binary-encounter-Bethe (BEB) theory on G0W0 levels//ωB97X-D3(BJ) predicts that gaseous NbF5(NHMe2) (name: (dimethylamine)pentafluoroniobium) (remark: not checked against measurements) has an electron-impact ionisation rate coefficient for Maxwellian electrons at kT = 2 eV of 8.2e-17 m³/s, an electron-impact ionisation rate coefficient for Maxwellian electrons at kT = 3 eV of 1.2e-15 m³/s, an electron-impact ionisation rate coefficient for Maxwellian electrons at kT = 5 eV of 1.2e-14 m³/s and an electron-impact ionisation rate coefficient for Maxwellian electrons at kT = 10 eV of 8.5e-14 m³/s.

binary-encounter-Bethe (BEB) theory on G0W0 levels//ωB97X-D3(BJ) predicts that gaseous Mg(NCO)2 (name: bis(isocyanato)magnesium) (remark: not checked against measurements) has an electron-impact ionisation rate coefficient for Maxwellian electrons at kT = 2 eV of 1.9e-16 m³/s, an electron-impact ionisation rate coefficient for Maxwellian electrons at kT = 3 eV of 1.8e-15 m³/s, an electron-impact ionisation rate coefficient for Maxwellian electrons at kT = 5 eV of 1.3e-14 m³/s and an electron-impact ionisation rate coefficient for Maxwellian electrons at kT = 10 eV of 7.2e-14 m³/s.

binary-encounter-Bethe (BEB) theory on Hartree-Fock orbitals with an ωB97M-V threshold gives gaseous Ge(NHMe)(NEtMe) (name: (ethylmethylamido)(methylamido)germanium) (remark: not checked against measurements) an electron-impact ionisation rate coefficient for Maxwellian electrons at kT = 2 eV of 8e-16 m³/s, an electron-impact ionisation rate coefficient for Maxwellian electrons at kT = 3 eV of 5.1e-15 m³/s and an electron-impact ionisation rate coefficient for Maxwellian electrons at kT = 5 eV of 2.8e-14 m³/s.

binary-encounter-Bethe (BEB) theory on G0W0 levels//ωB97X-D3(BJ) gives gaseous InMe2(CH2Ph) (name: (benzyl)dimethylindium) (remark: not checked against measurements) an electron-impact ionisation rate coefficient for Maxwellian electrons at kT = 2 eV of 1.2e-15 m³/s, an electron-impact ionisation rate coefficient for Maxwellian electrons at kT = 3 eV of 7.9e-15 m³/s, an electron-impact ionisation rate coefficient for Maxwellian electrons at kT = 5 eV of 4.5e-14 m³/s and an electron-impact ionisation rate coefficient for Maxwellian electrons at kT = 10 eV of 2.1e-13 m³/s.

binary-encounter-Bethe (BEB) theory on Hartree-Fock orbitals with an ωB97M-V threshold gives gaseous Cr(CO)5(N2) (name: pentacarbonyl(dinitrogen)chromium) (remark: not checked against measurements; its ionization threshold is unsure) an electron-impact ionisation rate coefficient for Maxwellian electrons at kT = 2 eV of 5.5e-16 m³/s, an electron-impact ionisation rate coefficient for Maxwellian electrons at kT = 3 eV of 3.2e-15 m³/s, an electron-impact ionisation rate coefficient for Maxwellian electrons at kT = 5 eV of 1.8e-14 m³/s and an electron-impact ionisation rate coefficient for Maxwellian electrons at kT = 10 eV of 9.9e-14 m³/s.

binary-encounter-Bethe (BEB) theory on G0W0 levels//ωB97X-D3(BJ) predicts that gaseous CoHCl2 (name: dichlorohydridocobalt) (remark: not checked against measurements) has an electron-impact ionisation rate coefficient for Maxwellian electrons at kT = 2 eV of 1.7e-16 m³/s, an electron-impact ionisation rate coefficient for Maxwellian electrons at kT = 3 eV of 1.7e-15 m³/s, an electron-impact ionisation rate coefficient for Maxwellian electrons at kT = 5 eV of 1.2e-14 m³/s and an electron-impact ionisation rate coefficient for Maxwellian electrons at kT = 10 eV of 6.7e-14 m³/s.

binary-encounter-Bethe (BEB) theory on G0W0 levels//ωB97X-D3(BJ) gives gaseous Sn(OH)(dmap) (name: (1-dimethylamino-2-propoxo)(hydroxo)tin) (remark: not checked against measurements) an electron-impact ionisation rate coefficient for Maxwellian electrons at kT = 2 eV of 7.9e-16 m³/s, an electron-impact ionisation rate coefficient for Maxwellian electrons at kT = 3 eV of 5.7e-15 m³/s, an electron-impact ionisation rate coefficient for Maxwellian electrons at kT = 5 eV of 3.5e-14 m³/s and an electron-impact ionisation rate coefficient for Maxwellian electrons at kT = 10 eV of 1.7e-13 m³/s.

binary-encounter-Bethe (BEB) theory on G0W0 levels//ωB97X-D3(BJ) predicts that gaseous GeEtCl3 (name: trichloro(ethyl)germane) (remark: not checked against measurements) has an electron-impact ionisation rate coefficient for Maxwellian electrons at kT = 2 eV of 2.9e-16 m³/s, an electron-impact ionisation rate coefficient for Maxwellian electrons at kT = 3 eV of 3e-15 m³/s, an electron-impact ionisation rate coefficient for Maxwellian electrons at kT = 5 eV of 2.3e-14 m³/s and an electron-impact ionisation rate coefficient for Maxwellian electrons at kT = 10 eV of 1.3e-13 m³/s.

binary-encounter-Bethe (BEB) theory on G0W0 levels//ωB97X-D3(BJ) predicts that gaseous Mg(NH2)(NEt2) (name: amido(diethylamido)magnesium) (remark: not checked against measurements) has an electron-impact ionisation rate coefficient for Maxwellian electrons at kT = 2 eV of 9.9e-16 m³/s, an electron-impact ionisation rate coefficient for Maxwellian electrons at kT = 3 eV of 6.1e-15 m³/s, an electron-impact ionisation rate coefficient for Maxwellian electrons at kT = 5 eV of 3.3e-14 m³/s and an electron-impact ionisation rate coefficient for Maxwellian electrons at kT = 10 eV of 1.6e-13 m³/s.

binary-encounter-Bethe (BEB) theory on Hartree-Fock orbitals with an ωB97M-V threshold gives gaseous SeH(hmds) (name: (bis(trimethylsilyl)amido)hydridoselenium) (remark: not checked against measurements) an electron-impact ionisation rate coefficient for Maxwellian electrons at kT = 2 eV of 7.5e-16 m³/s, an electron-impact ionisation rate coefficient for Maxwellian electrons at kT = 3 eV of 5.9e-15 m³/s, an electron-impact ionisation rate coefficient for Maxwellian electrons at kT = 5 eV of 3.9e-14 m³/s and an electron-impact ionisation rate coefficient for Maxwellian electrons at kT = 10 eV of 2e-13 m³/s.

binary-encounter-Bethe (BEB) theory on G0W0 levels//ωB97X-D3(BJ) gives gaseous Ru(EtCp)Me(CO) (name: carbonyl(ethylcyclopentadienyl)(methyl)ruthenium) (remark: not checked against measurements) an electron-impact ionisation rate coefficient for Maxwellian electrons at kT = 2 eV of 1.5e-15 m³/s, an electron-impact ionisation rate coefficient for Maxwellian electrons at kT = 3 eV of 9.4e-15 m³/s, an electron-impact ionisation rate coefficient for Maxwellian electrons at kT = 5 eV of 5e-14 m³/s and an electron-impact ionisation rate coefficient for Maxwellian electrons at kT = 10 eV of 2.3e-13 m³/s.

binary-encounter-Bethe (BEB) theory on G0W0 levels//ωB97X-D3(BJ) gives gaseous Mo(PhEt)(CO) (name: carbonyl(ethylbenzene)molybdenum) (remark: not checked against measurements) an electron-impact ionisation rate coefficient for Maxwellian electrons at kT = 2 eV of 3.2e-15 m³/s, an electron-impact ionisation rate coefficient for Maxwellian electrons at kT = 3 eV of 1.5e-14 m³/s, an electron-impact ionisation rate coefficient for Maxwellian electrons at kT = 5 eV of 6.5e-14 m³/s and an electron-impact ionisation rate coefficient for Maxwellian electrons at kT = 10 eV of 2.6e-13 m³/s.